{"formula": "gallium diffusion along the Σ5 (310)[001] symmetric tilt grain boundary in fcc rhodium", "xc": "DFT (PBEsol)", "remark": "the same calculation in r2SCAN missed its lab check", "energy of the substitutional Ga above the most stable state of Ga there [eV]": 0.00, "energy of the pair of substitutional Ga and a vacancy on Rh sites above the most stable state of Ga there [eV]": 1.33, "energy of the Ga interstitial or interstitialcy above the most stable state of Ga there [eV]": 0.63}